DFT results

* C10H14MgN4O8 (space group No. 2): OFR2 (remark: doubtful) hole effective mass (harmonic mean over directions) 6.726 m₀
* monoclinic HfO2 (space group P21/c): mBJ (remark: doubtful) hole effective mass (harmonic mean over directions) 2.658 m₀
* SrIn2CdCl6 (space group No. 146): r2SCAN meta-GGA hole effective mass (harmonic mean over directions) 3.565 m₀, G_VRH 4.35 GPa, VRH-averaged elastic modulus E 12.25 GPa, C11 36.21 GPa, C12 30.01 GPa
* Zn3Al2S5Se (space group No. 146), biaxially strained by +2% in the (0001) plane: DFT (PBEsol) hole effective mass (harmonic mean over directions) 1.218 m₀, median photon energy hν for optical transitions 5.986 eV, strain energy per atom 4.403 meV/atom, mean in-plane stress σ∥ (positive = tensile) 1.851 GPa